According to PET-OMat-S (machine-learned potential), the neutral Si vacancy (next to 3 Ge and 1 Si) in trigonal GeSi3 [P3m1] (36-atom cell, Ge-rich) has a formation enthalpy of 2.86 eV.